First-principles data

PBEsol on HSE06 geometries gives the Al-Al pair (Al_{Y}–Al_{Y}) in cubic Y₂O₃ (defect charge -1, S = 1/2, Y positions (6 × O, d_avg = 2.28 Å) and (6 × O, d_avg = 2.28 Å), ~C1 point symmetry) a N↑ − N↓ summed over all Al atoms of 0.01 electrons, a N↑ − N↓ summed over all O atoms of 0.39 electrons and a N↑ − N↓ summed over all Y atoms of 0.60 electrons. optB88-vdW//rev-vdW-DF2 gives atomic Cl adsorbed on PtSi(011) (indexed with b < a < c, Si termination) pre-dosed to 6.3 Cl per nm² (simulation cell of 1.58 nm² in the surface plane) (remark: the same calculation in rev-vdW-DF2 missed its lab check on clean surfaces; the layer rearranges into a higher form than its reference, and a lower one may exist) an adsorption energy, with more negative values meaning stronger binding of -2.50 eV and a ΔE_ads relative to the clean surface (positive = weaker adsorption) of 1.28 eV. ωB97M-V/SMD//B3LYP-D4 gives the process HF + Si(OH)₃(Ge(GeH₃)₃) → SiF(OH)₃ + GeH(GeH₃)₃ in the aqueous phase (1 mol dm⁻³ in pure water, undissociated forms, no explicit solvent) (remark: checked against only a few measurements; the continuum hydrates HF too weakly) a Δ_rG(25 °C) of -135.3 kJ mol⁻¹ and a reaction energy (electronic, no ZPE or thermal corrections) of -117.1 kJ mol⁻¹. RPBE on r2SCAN geometries gives a primary As recoil in AlAs in F-43m, no. 216 (single 17.2 eV recoil along [0.17 -1 0.01] in a 144-atom cell at 0 K, 4-fold Al coordination, launched 48° from the vector to a bonded neighbour, initial line of flight passing 1.6 Å from the Al atom 4.4 Å ahead) (remark: not checked against measurements) a total formation energy of the relaxed residual defects of 7.19 eV. DFT-r2SCAN predicts that an O atom (bonded to 2 In and 2 Ga at 1.86 to 2.26 Å) in a-InGaO (In:Ga = 2:1) (defect-free, melt-quenched sample 8) (remark: such values missed their lab check; a learned potential made the glass) has a nuclear quadrupole coupling constant C_Q of ¹⁷O of -2.42 MHz and a quadrupolar asymmetry parameter η_Q of 0.63. G0W0@ωB97X-D3(BJ)//ωB97X-D3(BJ) gives gaseous MoCl4(PMe3)2 (name: tetrachlorobis(trimethylphosphine)molybdenum) (remark: not checked against measurements) an ionisation energy of occupied level 1, counted from the highest, degenerate levels grouped of 8.1 eV, an ionisation energy of occupied level 2, counted from the highest, degenerate levels grouped of 8.8 eV, an ionisation energy of occupied level 3, counted from the highest, degenerate levels grouped of 9.6 eV, an ionisation energy of occupied level 4, counted from the highest, degenerate levels grouped of 10.2 eV, an ionisation energy of occupied level 5, counted from the highest, degenerate levels grouped of 10.6 eV and an ionisation energy of occupied level 6, counted from the highest, degenerate levels grouped of 10.9 eV. DFT-r2SCAN gives an added Al atom in a-NbN (starting positions at the largest voids, after relaxation, mean over sites) (remark: not checked against measurements; a learned potential made the glass; an estimate, as the glass settled further at some sites; the glass settled further at some sites) a heat of solution relative to bulk Al of -0.05 eV. rev-vdW-DF2 gives SiClI₃* → SiClI₂* + I* on Co/Si-terminated CoSi₂(110) (remark: not checked against measurements) an energy of reaction with all species adsorbed separately of -1.50 eV.